Relaxed structures from a DFT study of an As vacancy near the interface of HfO2 on GaAs(110)

They can include metastable forms and reference structures, such as a clean host or a free molecule. Learned potentials proposed many of the starting structures, and made any amorphous part.

A periodic cell (As47Ga48H4Hf39O78, charge -2, net moment 1 μB), relaxed in HSE06:
216
Lattice="11.3358 0 0 0 12.0234 0 -0.0142 0.5917 27.5038" pbc="T T T"
As 7.057 0.144 0.061
Ga 8.189 2.323 0.116
As 6.87 4.421 0.275
As 1.285 0.138 0.354
Ga 2.855 2.089 0.493
As 1.349 4.071 0.481
Ga 8.713 10.391 0.498
Ga 8.52 6.177 0.646
Ga 2.702 10.178 0.575
As 1.327 8.1 0.738
As 7.34 8.332 0.671
Ga 2.667 6.049 0.804
As 9.818 2.224 2.246
Ga 5.872 0.233 2.276
Ga 0.027 0.27 2.446
Ga 5.68 4.217 2.446
As 4.327 10.281 2.412
As 4.311 2.162 2.487
Ga 0.003 4.12 2.532
As 4.325 6.245 2.551
As 9.963 6.172 2.597
Ga 5.717 8.274 2.551
As 9.965 10.283 2.589
Ga 11.277 8.236 2.725
As 7.09 0.23 4.438
Ga 8.545 2.215 4.392
As 1.429 0.267 4.483
Ga 2.923 2.218 4.529
As 1.45 4.201 4.54
As 7.086 4.196 4.471
Ga 2.873 10.294 4.451
Ga 2.859 6.226 4.55
Ga 8.495 6.198 4.566
As 7.11 8.239 4.556
As 1.471 8.257 4.601
Ga 8.505 10.27 4.563
Ga 0.027 0.254 6.531
Ga 5.692 0.251 6.477
As 9.932 2.246 6.461
Ga 5.685 4.217 6.51
As 9.938 6.231 6.546
Ga 5.657 8.263 6.542
As 4.25 10.278 6.489
As 4.246 2.235 6.587
Ga 0.052 4.231 6.611
As 4.267 6.228 6.561
Ga 0.015 8.249 6.591
As 9.945 10.264 6.551
As 7.109 0.252 8.48
Ga 8.55 2.262 8.528
As 7.084 4.235 8.519
Ga 8.494 6.253 8.546
As 7.092 8.278 8.524
Ga 2.822 10.281 8.516
As 1.401 0.255 8.569
Ga 2.811 2.269 8.623
Ga 2.828 6.213 8.58
As 1.444 8.239 8.567
Ga 8.54 10.269 8.58
As 1.366 4.257 8.712
Ga 5.638 0.264 10.461
As 10.003 2.334 10.535
Ga 5.619 4.194 10.515
Ga 5.65 8.307 10.515
As 4.194 10.279 10.534
Ga 0.017 0.291 10.641
As 4.288 6.26 10.56
As 9.85 6.263 10.558
Ga 0.019 8.186 10.575
As 10.009 10.242 10.568
As 4.162 2.232 10.668
Ga 0.073 4.388 10.962
As 7.279 12.224 12.299
Ga 8.529 2.303 12.485
As 7.042 4.22 12.479
Ga 8.383 6.266 12.543
As 7.012 8.276 12.519
Ga 8.558 10.147 12.541
Ga 2.688 10.248 12.532
As 1.41 8.155 12.611
As 1.396 0.273 12.695
Ga 3.091 6.325 12.719
Ga 2.849 2.31 12.874
Ga 1.456 4.375 13.172
H 11.169 2.968 13.862
Ga 5.654 12.043 13.993
Ga 11.043 8.049 14.408
As 9.957 2.318 14.515
Ga 5.711 4.137 14.528
As 9.755 6.007 14.462
As 4.096 10.223 14.463
Ga 5.702 8.34 14.588
Ga 11.085 12.19 14.57
As 4.428 2.012 14.71
As 9.774 10.158 14.696
As 4.423 6.232 14.819
O 1.312 5.134 14.906
O 6.397 11.487 15.677
H 6.6 8.599 15.842
O 7.011 4.121 15.973
O 0.428 7.955 16.266
O 0.17 0.579 16.475
Hf 1.539 6.117 16.527
Hf 8.342 5.562 16.682
Hf 4.429 11.873 16.704
O 8.651 7.977 17.217
Hf 10.304 9.041 17.299
Hf 7.406 11.649 17.321
O 8.539 1.309 17.413
Hf 10.405 2.275 17.42
O 9.012 3.768 17.391
O 6.517 6.304 17.438
O 2.756 10.673 17.447
O 3.109 1.103 17.548
O 5.92 1.144 17.484
O 2.867 4.795 17.47
Hf 6.953 2.853 17.6
O 3.126 7.361 17.575
O 0.179 5.427 17.774
O 5.086 3.75 17.89
Hf 4.593 5.871 17.874
O 9.093 10.667 17.896
O 1.057 2.419 18.141
O 5.407 10.522 18.062
Hf 1.289 12.111 18.054
Hf 3.154 2.983 18.334
Hf 3.528 9.143 18.46
O 0.199 10.294 18.648
O 8.746 5.975 18.678
Hf 7.44 7.585 18.834
O 10.755 0.9 19.024
O 10.639 7.837 18.983
O 5.206 7.872 19.174
O 7.31 11.855 19.412
Hf 10.589 5.781 19.482
O 7.178 3.199 19.64
O 10.459 3.517 19.709
Hf 9.326 11.688 19.706
O 7.574 9.307 19.841
O 4.841 5.294 19.917
O 2.127 8.821 19.864
O 1.892 0.675 20.001
O 4.317 2.13 20.034
O 2.203 3.767 19.976
Hf 6.004 10.479 20.112
O 3.88 10.446 20.169
Hf 0.151 8.998 20.334
Hf 0.684 2.382 20.413
O 7.228 6.833 20.738
Hf 8.788 3.418 20.927
Hf 5.512 3.488 20.869
O 0.656 6.369 20.938
O 8.987 1.3 20.967
O 10.208 10.506 21.043
Hf 5.237 6.888 21.144
Hf 3.499 0.544 21.19
O 9.397 5.332 21.151
Hf 2.252 5.164 21.514
O 3.289 7.063 21.521
O 5.48 11.946 21.466
O 10.019 8.011 21.705
O 5.239 8.919 21.75
Hf 3.077 9.176 21.753
O 0.096 1.293 22.092
O 0.928 3.667 22.091
O 7.21 4.375 22.073
O 4.081 4.246 22.173
O 1.11 8.896 22.231
Hf 8.187 6.327 22.48
O 7.986 11.252 22.498
O 2.884 1.817 22.567
O 5.929 2.3 22.576
O 3.062 11.072 22.59
Hf 9.283 9.642 22.758
Hf 9.568 0.864 22.93
O 9.299 3.006 22.853
O 5.867 6.585 23.084
Hf 0.177 7.227 23.052
O 7.731 8.395 23.219
O 1.72 5.865 23.338
Hf 6.339 12.297 23.253
O 9.972 6.043 23.582
Hf 0.946 2.377 23.708
Hf 5.799 8.687 23.797
O 10.246 11.144 23.805
Hf 4.202 3.042 23.874
O 3.545 8.854 23.924
Hf 7.582 3.257 23.977
O 7.862 1.251 24.135
O 10.252 8.581 24.208
O 5.602 10.649 24.174
O 4.66 0.992 24.425
O 7.783 5.399 24.427
Hf 3.494 11.434 24.538
O 10.719 1.457 24.644
O 3.975 5.1 24.689
O 1.766 12.453 24.692
O 2.424 3.236 24.787
O 5.877 3.596 24.924
O 0.17 4.269 24.938
Hf 5.783 5.746 25.097
O 0.915 7.287 25.153
Hf 2.02 5.267 25.259
Hf 9.794 5.135 25.36
O 0.98 9.867 25.377
Hf 0.027 11.704 25.424
O 5.715 7.687 25.473
Hf 2.582 8.563 25.66
O 8.772 3.453 25.787
Hf 10.763 8.602 26.098
O 3.455 10.347 26.294
O 3.134 6.787 26.422
O 9.753 6.805 26.582
O 10.027 10.45 26.617
H 3.888 2.67 26.831
H 6.43 8.855 26.974

A periodic cell (As48Ga48H4Hf39O78), relaxed in r2SCAN:
217
Lattice="11.3358 0 0 0 12.0234 0 -0.0142 0.5917 27.5038" pbc="T T T"
As 7.05 0.131 0.02
Ga 8.19 2.3 0.127
As 1.294 0.129 0.347
As 6.873 4.404 0.27
As 1.355 4.056 0.44
Ga 2.863 2.07 0.456
Ga 8.705 10.397 0.496
Ga 8.499 6.181 0.634
Ga 2.704 10.172 0.586
As 1.34 8.092 0.741
As 7.342 8.339 0.656
Ga 2.665 6.036 0.804
Ga 5.867 0.204 2.228
As 9.825 2.195 2.203
Ga 0.032 0.245 2.424
As 4.32 2.138 2.438
Ga 5.675 4.196 2.423
As 4.334 10.258 2.398
Ga 11.323 4.104 2.457
As 4.337 6.225 2.525
Ga 5.719 8.256 2.519
As 9.958 6.155 2.564
As 9.974 10.264 2.569
Ga 11.271 8.213 2.702
Ga 8.53 2.173 4.317
As 1.441 0.227 4.45
As 7.096 0.184 4.38
As 1.471 4.168 4.417
As 7.094 4.163 4.432
Ga 2.876 10.252 4.419
Ga 2.928 2.176 4.458
Ga 2.863 6.202 4.5
Ga 8.489 6.169 4.516
As 7.12 8.209 4.514
Ga 8.513 10.234 4.522
As 1.473 8.222 4.57
Ga 5.696 0.184 6.396
As 9.935 2.193 6.355
Ga 0.036 4.185 6.407
As 4.259 10.219 6.449
Ga 0.028 0.201 6.472
As 4.28 2.179 6.491
Ga 5.69 4.181 6.454
As 4.284 6.194 6.501
As 9.945 6.19 6.482
Ga 0.023 8.204 6.546
Ga 5.679 8.216 6.489
As 9.954 10.212 6.51
Ga 8.514 2.19 8.365
As 1.463 4.194 8.395
As 7.115 12.192 8.396
As 1.415 0.189 8.51
Ga 2.852 2.173 8.49
As 7.091 4.188 8.464
Ga 2.87 6.199 8.513
Ga 8.51 6.194 8.473
As 1.45 8.191 8.531
As 7.097 8.212 8.49
Ga 2.839 10.221 8.466
Ga 8.545 10.197 8.518
As 9.97 2.203 10.345
Ga 0.06 4.2 10.373
Ga 5.675 12.194 10.376
As 4.242 2.16 10.508
Ga 5.629 4.183 10.455
As 4.262 6.215 10.542
As 9.927 6.175 10.468
Ga 0.045 8.146 10.542
Ga 5.645 8.244 10.47
As 4.195 10.223 10.496
As 9.993 10.168 10.53
Ga 0.023 12.215 10.559
Ga 8.492 2.27 12.262
As 1.517 4.168 12.337
As 7.259 12.184 12.262
As 7.034 4.193 12.449
Ga 8.377 6.223 12.373
As 7.019 8.237 12.474
Ga 8.566 10.127 12.517
Ga 2.72 10.206 12.517
Ga 2.915 2.134 12.612
As 1.435 8.117 12.586
Ga 2.951 6.145 12.658
As 1.363 12.239 12.659
Ga 5.633 12.078 13.977
Ga 11.286 4.482 14.127
As 10.006 2.333 14.206
As 9.656 6.245 14.424
Ga 11.164 8.191 14.439
As 4.12 10.211 14.448
Ga 5.682 4.158 14.518
Ga 5.639 8.249 14.523
As 4.33 2.061 14.617
As 9.785 10.21 14.708
Ga 11.138 12.234 14.655
As 4.291 6.18 14.757
H 8.948 2.441 15.276
O 1.118 5.018 15.416
H 6.582 8.464 15.747
O 6.397 11.561 15.662
O 6.991 4.197 15.988
O 0.418 7.998 16.329
O 0.112 0.709 16.527
Hf 4.407 11.894 16.696
Hf 8.317 5.658 16.755
Hf 1.54 6.203 16.813
O 8.658 7.962 17.207
O 9.089 3.866 17.31
Hf 10.284 9.103 17.34
Hf 7.378 11.728 17.338
O 5.885 1.228 17.433
O 3.088 1.132 17.528
O 8.521 1.392 17.506
O 6.515 6.385 17.497
O 2.742 10.701 17.456
Hf 6.945 2.903 17.612
O 2.873 4.82 17.614
Hf 10.408 2.346 17.688
O 3.236 7.385 17.68
O 5.081 3.765 17.892
Hf 4.627 5.833 17.92
O 9.065 10.726 17.883
O 5.399 10.591 18.047
O 0.237 5.493 18.056
Hf 1.269 12.132 18.093
O 1.068 2.42 18.244
Hf 3.165 2.975 18.404
Hf 3.562 9.214 18.507
O 0.203 10.307 18.64
O 8.707 5.995 18.74
Hf 7.474 7.68 18.921
O 10.55 7.912 19.049
O 10.729 0.853 19.118
O 5.344 8.133 19.297
O 7.237 11.894 19.415
O 7.185 3.247 19.638
Hf 10.531 5.908 19.638
O 10.412 3.435 19.69
Hf 9.236 11.655 19.78
O 4.926 5.379 19.922
O 2.125 8.857 19.88
O 7.737 9.421 19.903
O 1.909 0.672 20.022
O 4.35 2.149 20.038
O 2.23 3.764 20.05
Hf 6.006 10.448 20.143
O 3.883 10.475 20.196
Hf 0.163 9.046 20.38
Hf 0.71 2.383 20.505
O 7.278 6.902 20.795
Hf 5.53 3.518 20.913
O 8.936 1.288 21.007
Hf 8.773 3.396 20.973
O 0.667 6.45 21.007
O 10.242 10.538 21.093
Hf 3.522 0.567 21.218
O 9.412 5.293 21.234
Hf 5.272 6.948 21.207
Hf 2.254 5.2 21.544
O 3.309 7.092 21.516
O 5.49 11.924 21.481
O 10.016 8.008 21.729
O 5.263 8.968 21.82
Hf 3.082 9.203 21.792
O 0.085 1.307 22.142
O 0.879 3.719 22.12
O 7.205 4.384 22.109
O 4.09 4.293 22.172
O 1.115 8.934 22.271
O 2.859 1.867 22.538
O 7.983 11.247 22.498
O 5.91 2.293 22.56
Hf 8.191 6.338 22.554
O 3.071 11.099 22.622
Hf 9.281 9.641 22.789
O 9.308 3.003 22.892
Hf 9.559 0.852 22.969
O 5.887 6.594 23.118
Hf 0.192 7.255 23.1
O 7.74 8.396 23.287
Hf 6.331 12.297 23.273
O 1.74 5.887 23.366
O 9.985 6.058 23.622
Hf 0.89 2.438 23.769
O 10.24 11.143 23.836
Hf 4.192 3.057 23.874
Hf 5.805 8.714 23.865
O 3.552 8.841 23.934
Hf 7.601 3.256 24.035
O 7.851 1.245 24.162
O 10.265 8.595 24.235
O 5.606 10.669 24.228
O 4.641 1.015 24.42
O 7.79 5.408 24.478
Hf 3.471 11.466 24.575
O 10.689 1.463 24.692
O 3.983 5.104 24.695
O 1.758 12.496 24.707
O 2.425 3.244 24.801
O 5.872 3.584 24.933
O 0.17 4.249 24.925
Hf 5.783 5.745 25.148
O 0.922 7.288 25.183
Hf 2.039 5.278 25.284
Hf 9.809 5.136 25.395
O 1.002 9.881 25.381
O 5.689 7.684 25.521
Hf 0.031 11.71 25.452
Hf 2.6 8.569 25.68
O 8.786 3.442 25.8
Hf 10.775 8.61 26.131
O 3.475 10.35 26.314
O 3.156 6.782 26.429
O 9.764 6.814 26.596
O 10.041 10.456 26.637
H 3.889 2.646 26.794
H 6.42 8.895 26.969

A periodic cell (As95Ga96H8Hf78O156, charge +1), relaxed in HSE06:
433
Lattice="11.3358 12.0234 0 -11.3358 12.0234 0 -0.0142 0.5917 27.5038" pbc="T T T"
As -4.289 12.136 0.009
As 7.053 12.139 0.014
Ga -3.134 14.296 0.105
Ga 8.209 14.296 0.107
As -10.095 12.132 0.302
As 1.258 12.131 0.309
As -4.446 16.396 0.288
As 6.907 16.399 0.287
Ga -8.515 14.075 0.446
Ga 2.841 14.071 0.44
As 1.337 16.062 0.441
As 1.316 4.041 0.463
Ga -2.638 10.371 0.48
Ga 8.694 10.368 0.478
Ga -2.817 6.158 0.638
Ga -8.683 10.156 0.569
Ga 2.668 10.154 0.574
Ga -2.834 18.181 0.63
As 1.299 8.08 0.727
As -3.991 8.311 0.656
As 7.331 8.311 0.657
As 1.287 20.103 0.72
Ga 2.628 6.024 0.804
Ga 2.631 18.054 0.796
As -1.52 2.184 2.224
Ga -5.493 12.217 2.207
Ga 5.86 12.219 2.217
As -1.522 14.204 2.193
Ga 0.013 0.233 2.403
As -7.025 10.247 2.369
As 4.32 10.25 2.379
Ga 0.021 12.258 2.403
As -7.045 14.148 2.431
As 4.309 14.148 2.424
Ga -5.681 16.2 2.417
Ga 5.671 16.202 2.415
Ga -0.019 4.086 2.508
As 4.314 6.21 2.523
Ga -5.629 8.245 2.505
Ga 5.699 8.241 2.514
Ga -0.023 16.11 2.459
As 4.328 18.237 2.502
As -1.371 6.142 2.578
As -1.374 10.257 2.56
As -1.383 18.162 2.564
As -1.378 22.273 2.559
Ga -0.077 8.208 2.707
Ga -0.083 20.224 2.703
Ga -2.817 14.19 4.304
Ga 8.53 14.197 4.342
Ga -8.467 10.25 4.395
Ga 2.881 10.257 4.407
As -9.906 12.246 4.429
As -4.26 12.209 4.361
As 1.439 12.249 4.43
As 7.095 12.208 4.374
Ga 2.929 14.194 4.449
As -4.259 16.18 4.427
As 1.472 16.186 4.41
As 7.087 16.183 4.433
As 1.457 4.163 4.495
Ga -2.851 6.161 4.515
Ga 2.855 6.191 4.511
As -4.221 8.206 4.503
As 7.104 8.199 4.511
Ga -2.838 10.235 4.509
Ga 8.499 10.225 4.514
Ga -8.422 14.195 4.46
Ga -2.859 18.184 4.508
Ga 2.868 18.216 4.486
As 1.481 8.224 4.561
As 1.477 20.24 4.553
As -1.399 14.219 6.337
Ga 0.017 0.199 6.448
As -1.404 2.197 6.409
As -7.08 10.221 6.425
As 4.271 10.228 6.438
Ga -5.653 12.212 6.382
Ga 5.712 12.217 6.396
Ga 0.042 16.209 6.398
Ga 0.031 4.185 6.517
As -1.387 6.196 6.487
As 4.271 6.189 6.523
Ga -5.659 8.217 6.474
Ga 0.025 8.211 6.527
Ga 5.672 8.214 6.492
As -1.38 10.217 6.489
Ga 0.033 12.227 6.454
As -7.072 14.214 6.499
As 4.284 14.202 6.484
Ga -5.652 16.206 6.451
Ga 5.694 16.2 6.457
As -1.388 18.215 6.465
As 4.29 18.216 6.49
Ga 0.03 20.226 6.529
As -1.386 22.229 6.497
Ga -8.492 10.22 8.437
As -4.2 12.2 8.361
As 7.137 12.208 8.401
Ga -2.801 14.222 8.354
Ga 8.535 14.231 8.443
As -4.228 16.224 8.447
As 1.475 16.224 8.384
Ga -2.842 6.204 8.452
Ga 2.841 6.209 8.527
As -4.236 8.225 8.471
As 1.461 8.217 8.514
As 7.107 8.217 8.482
Ga -2.775 10.197 8.501
Ga 2.863 10.245 8.453
Ga 8.56 10.209 8.517
As -9.926 12.212 8.482
As 1.422 12.221 8.494
Ga -8.524 14.203 8.48
Ga 2.863 14.202 8.483
As 7.095 16.214 8.473
Ga -2.805 18.229 8.462
Ga 2.887 18.222 8.504
As 1.462 20.217 8.513
As 1.425 4.21 8.6
Ga -5.616 12.17 10.341
As -1.334 14.242 10.325
Ga 5.722 12.235 10.39
As -7.04 14.21 10.437
Ga 0.086 16.242 10.37
As -1.38 18.219 10.449
As -1.396 2.208 10.504
As -1.47 6.247 10.48
As 4.276 6.209 10.542
Ga -5.674 8.236 10.454
Ga 0.05 8.165 10.501
Ga 5.676 8.279 10.47
As -7.114 10.221 10.452
As -1.333 10.184 10.519
As 4.228 10.257 10.482
Ga -11.297 12.238 10.524
Ga 0.043 12.222 10.546
As 4.25 14.193 10.502
Ga -5.64 16.227 10.46
Ga 5.652 16.202 10.471
As 4.281 18.236 10.533
Ga 0.07 20.193 10.528
As -1.322 22.214 10.521
Ga -0.094 4.251 10.561
H 0.522 4.373 12.245
As -4.033 12.202 12.216
As 7.312 12.232 12.277
Ga -2.788 14.302 12.251
As 1.539 16.204 12.334
Ga -3.007 6.256 12.394
As -4.234 16.234 12.425
Ga -2.901 18.274 12.364
As -4.337 8.274 12.477
As 7.072 8.266 12.451
Ga -2.752 10.129 12.511
Ga -8.565 10.167 12.468
Ga 8.605 10.167 12.523
Ga 2.754 10.253 12.485
Ga 8.558 14.336 12.543
As 7.033 16.226 12.48
As 1.431 8.155 12.568
As -9.934 12.203 12.601
Ga -8.077 13.739 12.563
Ga 2.922 14.169 12.602
As 1.463 20.129 12.567
Ga 3.264 6.561 12.746
As 1.366 12.253 12.652
Ga 2.99 18.17 12.655
Ga -0.039 4.498 14.031
Ga -5.617 12.042 13.956
Ga 5.66 12.109 13.952
As -1.297 14.378 14.206
Ga 0.009 16.538 14.154
As -1.665 6.26 14.394
Ga -0.176 8.214 14.429
As -7.187 10.232 14.413
As 4.143 10.228 14.419
As -1.643 18.284 14.417
Ga -0.135 20.244 14.428
As -1.257 2.435 14.506
Ga -5.699 8.246 14.537
Ga 5.731 8.34 14.508
Ga -5.55 16.18 14.486
Ga 5.686 16.197 14.55
Ga -0.204 12.241 14.646
Ga 11.168 12.302 14.575
As -6.943 14.107 14.607
As 4.337 14.095 14.589
As -1.544 10.213 14.684
As -1.485 22.264 14.658
As 4.441 6.208 14.798
As 4.282 18.216 14.767
O 1.298 5.237 15.04
H -2.356 14.444 15.285
O 1.164 17.077 15.445
O -4.862 11.654 15.624
O 6.433 11.654 15.616
H 6.661 8.531 15.746
H -4.743 8.479 15.752
O -4.304 16.139 15.951
O 7.01 16.161 15.966
O 0.419 8.041 16.284
O 0.407 20.053 16.319
O 0.139 0.611 16.473
O 0.084 12.755 16.519
Hf 4.365 11.928 16.648
Hf -3.003 5.596 16.743
Hf 1.568 6.239 16.676
Hf -6.954 11.903 16.652
Hf -3.006 17.646 16.74
Hf 1.57 18.283 16.84
O -2.668 7.891 17.208
O -2.682 19.905 17.202
Hf -1.086 9.05 17.35
O -2.274 15.852 17.311
Hf -1.106 21.085 17.336
Hf -0.987 2.278 17.43
O -2.341 3.791 17.384
O -4.792 6.296 17.443
Hf -4.079 11.624 17.407
Hf 7.227 11.597 17.385
O -8.249 13.212 17.448
O -4.827 18.308 17.422
O -8.583 10.746 17.493
O 2.722 10.754 17.491
O -5.478 13.218 17.471
O 3.07 13.217 17.485
O 5.848 13.2 17.488
O 2.864 4.894 17.575
O 3.185 7.463 17.6
O 8.516 13.303 17.604
Hf -4.422 14.892 17.626
Hf 6.927 14.882 17.619
O 3.236 19.507 17.644
O -2.817 13.351 17.663
Hf -0.95 14.364 17.659
O 2.893 16.946 17.714
O 0.167 5.544 17.829
O -5.954 10.516 17.811
O 5.355 10.5 17.796
O 8.973 10.641 17.81
O -2.342 10.658 17.817
O -6.267 15.807 17.838
O 5.09 15.804 17.859
Hf 4.608 5.927 17.994
Hf -10.037 12.192 18.046
Hf 4.645 17.959 18.016
O 1.054 2.475 18.124
Hf 1.292 12.2 18.074
O 0.233 17.579 18.061
O 1.073 14.492 18.215
Hf -8.171 15.047 18.346
Hf 3.203 15.051 18.393
Hf -7.633 9.284 18.5
Hf 3.676 9.275 18.478
O -2.605 5.956 18.739
O 0.052 10.412 18.699
O -2.629 17.983 18.738
O 0.047 22.462 18.692
Hf -3.903 7.568 18.927
Hf -3.947 19.582 18.917
O -0.539 0.978 19.044
O -0.684 7.903 19.038
O -0.531 12.959 19.129
O -0.712 19.976 19.057
O 5.235 7.735 19.206
O -6.056 7.758 19.228
O -4.06 11.796 19.494
O 7.28 11.793 19.483
Hf -0.751 5.836 19.563
Hf -1.989 11.678 19.623
Hf 9.357 11.72 19.574
Hf -0.799 17.971 19.649
O -0.881 3.567 19.706
O -4.192 15.242 19.657
O 7.152 15.232 19.66
O -0.929 15.483 19.678
O 2.147 9.055 19.866
O -3.654 9.284 19.866
O 7.634 9.261 19.852
O 2.144 21.101 19.871
O 2.208 3.787 19.992
O -9.41 12.734 19.967
O 1.922 12.712 19.996
O -7.027 14.181 20.03
O 4.326 14.177 20.049
O -6.463 17.251 19.966
O 4.917 17.259 19.984
O 2.24 15.784 20.055
O -7.139 10.359 20.229
O 4.19 10.354 20.213
Hf 0.688 2.428 20.382
Hf 0.155 9.112 20.378
Hf 0.713 14.444 20.445
Hf 0.154 21.191 20.381
Hf -5.062 10.481 20.641
Hf 6.265 10.491 20.625
O -4.096 6.834 20.825
O -4.114 18.833 20.812
Hf -2.551 3.429 20.912
O 8.97 13.303 20.939
Hf -2.572 15.415 20.934
O 0.66 6.367 20.988
O -2.39 13.272 20.985
Hf -5.831 15.474 20.955
Hf 5.529 15.48 20.965
O -1.201 10.58 21.098
O 0.657 18.404 21.051
O -1.225 22.638 21.078
O -1.938 5.333 21.198
Hf -7.858 12.618 21.232
O -1.949 17.31 21.221
Hf 5.236 6.792 21.253
Hf 3.481 12.622 21.251
Hf 5.257 18.829 21.259
O 3.285 19.093 21.447
Hf 2.251 5.16 21.549
O 3.275 7.067 21.46
O -5.918 12.117 21.591
O 5.415 12.115 21.597
Hf 2.262 17.19 21.569
O -1.289 8.05 21.705
Hf 3.118 9.164 21.744
O -1.288 20.082 21.677
Hf 3.116 21.188 21.753
O -6.052 8.829 21.881
O 5.277 8.819 21.867
O 0.167 1.291 22.053
O 0.916 3.679 22.098
O 0.158 13.316 22.096
O 0.895 15.719 22.123
O -4.133 16.353 22.11
O 7.22 16.367 22.104
O 1.14 8.9 22.231
O -7.241 16.3 22.231
O 4.105 16.302 22.245
O 1.131 20.944 22.236
O -3.815 10.848 22.333
O 7.511 10.842 22.325
Hf -3.153 6.27 22.568
O -8.286 11.068 22.561
O 3.053 11.063 22.566
O -8.434 13.884 22.596
O 2.886 13.895 22.598
Hf -3.182 18.28 22.574
O -5.419 14.343 22.705
O 5.927 14.346 22.707
Hf -2.151 21.607 22.735
O -2.023 2.999 22.833
Hf -2.14 9.581 22.755
Hf 9.674 12.934 22.84
Hf -1.671 12.933 22.885
O -2.032 15.019 22.86
Hf 0.187 7.242 23.064
Hf 0.186 19.272 23.062
O -5.468 6.515 23.18
O -5.473 18.53 23.172
O -3.595 8.272 23.34
O -3.601 20.287 23.32
O 1.755 5.885 23.369
Hf -5.086 12.275 23.388
Hf 6.256 12.273 23.389
O 1.771 17.926 23.384
O -1.351 6.049 23.619
O -1.367 18.084 23.611
Hf 0.966 2.398 23.72
O -1.313 11.151 23.811
O 10.018 11.153 23.785
Hf 0.954 14.435 23.752
Hf -5.531 8.651 23.912
Hf 5.8 8.652 23.899
O -7.812 8.843 23.947
O 3.53 8.841 23.948
O -3.44 13.165 24.043
O 7.911 13.164 24.018
Hf -7.12 15.064 23.958
Hf 4.223 15.067 23.964
Hf -3.757 15.209 24.009
Hf 7.595 15.209 23.995
O -1.08 8.598 24.192
O -1.098 20.628 24.18
O -5.805 10.608 24.292
O 5.537 10.606 24.294
O -3.526 5.321 24.469
O -6.743 12.979 24.487
O 4.594 12.976 24.479
O -3.541 17.345 24.474
O -0.614 1.45 24.584
Hf -7.917 11.382 24.552
Hf 3.422 11.377 24.557
O -0.616 13.473 24.623
O -9.624 12.429 24.662
O 1.721 12.431 24.675
O 2.418 3.217 24.833
O 3.992 5.048 24.771
O 2.423 15.247 24.842
O 4.004 17.068 24.791
O 0.179 4.235 24.908
O 0.177 16.262 24.903
O -5.431 15.565 25.014
O 5.921 15.564 25.006
O 0.886 7.278 25.166
Hf -5.536 17.71 25.189
Hf 5.818 17.709 25.186
O 0.868 19.308 25.166
Hf 2.017 5.251 25.281
O 0.957 9.869 25.346
Hf 2.027 17.279 25.288
O 0.939 21.897 25.338
Hf -1.528 5.088 25.379
Hf -0.028 11.669 25.405
Hf -1.533 17.116 25.369
Hf -0.044 23.696 25.385
O 5.688 7.627 25.549
O -5.64 7.623 25.56
Hf 2.551 8.536 25.674
Hf 2.533 20.569 25.668
O -2.528 3.372 25.784
O -2.536 15.405 25.787
Hf -0.6 8.573 26.092
Hf -0.616 20.6 26.081
O -7.934 10.32 26.308
O 3.417 10.313 26.315
O 3.105 6.764 26.428
O 3.098 18.802 26.418
O -1.594 6.781 26.575
O -1.324 10.428 26.608
O -1.608 18.804 26.567
O -1.339 22.458 26.595
H 3.895 14.636 26.796
H -7.457 14.651 26.806
H -4.902 8.838 26.962
H 6.415 8.845 26.967
